Simulation summary

At the HSE06 on r2SCAN geometries level, an O atom (bonded to 1 In, 1 Ga and 1 Zn; 3.63 Å from the defect) at an O vacancy holding one H (charge -1; as H on metal; the missing O was bonded to 1 In, 1 Ga and 2 Zn; nearest metals Zn at 1.9 Å, Ga at 1.9 Å, In at 2.3 Å, Zn at 2.4 Å and Ga at 3.5 Å) in low-density amorphous InGaZnO4 (5.53 g/cm³) (remark: such values missed their lab check; a learned potential made the glass; it may ionize in a larger cell; metals trap two of the electrons, and in HSE06 such forms are almost never as stable as charge +1) shows a ¹⁷O quadrupole coupling constant (C_Q) of 4.42 MHz.
According to HSE06 on r2SCAN geometries, an O atom (bonded to 4 In; 3.02 Å from the defect) at interstitial H (charge +1; as a hydroxyl; nearest metals In at 2.6 Å, Ga at 2.6 Å, In at 2.6 Å, Ga at 2.6 Å and In at 2.9 Å) in amorphous In-Ga-Zn oxide (In:Ga:Zn = 2:1:1) (remark: such values missed their lab check; a learned potential made the glass; includes a lasting rearrangement of the glass) has a ¹⁷O quadrupole coupling constant (C_Q) of -2.80 MHz.
At the LAK on r2SCAN geometries level, an O atom (bonded to 1 In and 3 Zn at 1.96 to 2.32 Å) in amorphous InZnO_x (In/Zn = 1/3) (pristine structure from quench run 2) (remark: such values missed their lab check; a learned potential made the glass) shows a ¹⁷O quadrupole coupling constant (C_Q) of -2.00 MHz.
According to r2SCAN with semicore states, an O atom (bonded to 1 In and 2 Ga at 1.82 to 2.09 Å) in amorphous mixed oxide of indium, gallium and zinc in the atomic proportions 1:3:2 (pristine structure from quench run 2) (remark: such values missed their lab check; a learned potential made the glass) has a ¹⁷O quadrupole coupling constant (C_Q) of 4.48 MHz.
At the r2SCAN with semicore states level, an O atom (bonded to 1 In, 1 Ga and 2 Zn at 1.86 to 2.24 Å) in amorphous In-Ga-Zn oxide (In:Ga:Zn = 4:2:3) (defect-free, quenched sample 2) (remark: such values missed their lab check; a learned potential made the glass) shows a ¹⁷O quadrupole coupling constant (C_Q) of 3.60 MHz.
According to r²SCAN, an O atom (bonded to 3 In and 1 Zn; 3.36 Å from the defect) at interstitial H (charge -1; as H on metal; nearest metals In at 1.9 Å, In at 2.1 Å, In at 2.9 Å, In at 3.2 Å and In at 3.7 Å) in amorphous In-Ga-Zn oxide (In:Ga:Zn = 3:1:1) (remark: such values missed their lab check; a learned potential made the glass; usually not the lowest form at this charge; includes a lasting rearrangement of the glass) has a ¹⁷O quadrupole coupling constant (C_Q) of -2.50 MHz and an asymmetry ηQ of the quadrupole coupling tensor of 0.49.
At the LAK on r2SCAN geometries level, an O atom (bonded to 3 Ga; 2.79 Å from the defect) at interstitial H (charge -1; as a hydroxyl; nearest metals Ga at 2.4 Å, Ga at 2.6 Å, Ga at 2.7 Å, Ga at 2.8 Å and Ga at 2.9 Å) in Ga2O3 in the amorphous phase (remark: such values missed their lab check; a learned potential made the glass; metals trap two of the electrons, and in HSE06 such forms are almost never as stable as charge +1; includes a lasting rearrangement of the glass) shows a ¹⁷O quadrupole coupling constant (C_Q) of 4.47 MHz.
At the LAK on r2SCAN geometries level, an O atom (bonded to 4 In at 2.19 to 2.36 Å) in amorphous InGaO_x (In/Ga = 3/1) (pristine structure from quench run 1) (remark: such values missed their lab check; a learned potential made the glass) shows a ¹⁷O quadrupole coupling constant (C_Q) of -1.63 MHz.
At the HSE06 on r2SCAN geometries level, an O atom (bonded to 2 In and 1 Ga; 2.59 Å from the defect) at an O vacancy holding one H (charge +1; as H on metal; the missing O was bonded to 2 In, 1 Ga and 1 Zn; nearest metals In at 2.0 Å, In at 2.2 Å, Ga at 2.3 Å, Zn at 2.9 Å and Ga at 3.3 Å) in amorphous mixed oxide of indium, gallium and zinc in the atomic proportions 3:1:2 (remark: such values missed their lab check; a learned potential made the glass) shows a ¹⁷O quadrupole coupling constant (C_Q) of 5.74 MHz.
According to HSE06 on r2SCAN geometries, an O atom (bonded to 3 In and 1 Zn; 2.99 Å from the defect) at interstitial H (charge +1; as a hydroxyl; nearest metals Zn at 2.3 Å, In at 2.6 Å, In at 2.7 Å, In at 2.8 Å and In at 2.8 Å) in amorphous InZnO_x (In/Zn = 2/1) (remark: such values missed their lab check; a learned potential made the glass) has a ¹⁷O quadrupole coupling constant (C_Q) of 1.77 MHz.
At the r²SCAN level, an O atom (bonded to 2 Ga and 1 Zn; 2.68 Å from the defect) at an O vacancy (charge +2; the missing O was bonded to 3 Ga; nearest metals Ga at 2.4 Å, Ga at 2.5 Å, Ga at 2.6 Å, Ga at 2.8 Å and Zn at 3.0 Å) in amorphous GaZnO_x (Ga/Zn = 2/1) (remark: such values missed their lab check; a learned potential made the glass; includes a lasting rearrangement of the glass) shows a ¹⁷O quadrupole coupling constant (C_Q) of 5.60 MHz and an asymmetry ηQ of the quadrupole coupling tensor of 0.71.
At the r2SCAN with semicore states level, an O atom (bonded to 3 In at 2.11 to 2.21 Å) in amorphous mixed oxide of indium, gallium and zinc in the atomic proportions 5:1:3 (pristine structure from quench run 1) (remark: such values missed their lab check; a learned potential made the glass) shows a ¹⁷O quadrupole coupling constant (C_Q) of -3.51 MHz.
According to HSE06 on r2SCAN geometries, an O atom (bonded to 3 Ga; 3.25 Å from the defect) at an O vacancy holding one H (charge -1; as H on metal; the missing O was bonded to 2 Ga and 2 Zn; nearest metals Ga at 1.4 Å, Ga at 1.7 Å, Ga at 2.1 Å, Ga at 3.0 Å and Ga at 3.6 Å) in amorphous GaZnO_x (Ga/Zn = 5/1) (remark: such values missed their lab check; a learned potential made the glass; metals trap two of the electrons, and in HSE06 such forms are almost never as stable as charge +1; the sign means little, as η is near 1) has a ¹⁷O quadrupole coupling constant (C_Q) of -4.42 MHz.
According to LAK on r2SCAN geometries, an O atom (of a hydroxyl; neighbours Zn at 2.02 Å (which has 4 O), In at 2.21 Å (6 O), Zn at 2.27 Å (5 O); H at 0.990 Å; 0.99 Å from the defect) at interstitial H (charge +1; as a hydroxyl; nearest metals Zn at 2.4 Å, In at 2.5 Å, Zn at 2.6 Å, In at 2.6 Å and In at 2.7 Å) in amorphous In-Zn oxide (In:Zn = 1:1) (remark: such values missed their lab check; a learned potential made the glass; the sign means little, as η is near 1) has a ¹⁷O quadrupole coupling constant (C_Q) of -4.67 MHz and an asymmetry ηQ of the quadrupole coupling tensor of 0.95.
According to r²SCAN, an O atom (bonded to 1 In and 2 Ga; 3.09 Å from the defect) at an O vacancy holding two H (charge 0; as two H on metals; the missing O was bonded to 2 In, 1 Ga and 1 Zn; nearest metals Zn at 1.9 Å, Ga at 2.1 Å, In at 2.5 Å, In at 3.1 Å and In at 3.6 Å) in amorphous mixed oxide of indium, gallium and zinc in the atomic proportions 3:2:1 (remark: such values missed their lab check; a learned potential made the glass; the sign means little, as η is near 1) has a ¹⁷O quadrupole coupling constant (C_Q) of 3.98 MHz and an asymmetry ηQ of the quadrupole coupling tensor of 0.93.
According to LAK on r2SCAN geometries, an O atom (bonded to 1 In and 2 Ga; 2.47 Å from the defect) at interstitial H (charge +1; as a hydroxyl; nearest metals Ga at 2.4 Å, In at 2.6 Å, Ga at 2.9 Å, In at 3.0 Å and In at 3.2 Å) in amorphous InGaO_x (In/Ga = 1/1) (remark: such values missed their lab check; a learned potential made the glass) has a ¹⁷O quadrupole coupling constant (C_Q) of 4.21 MHz.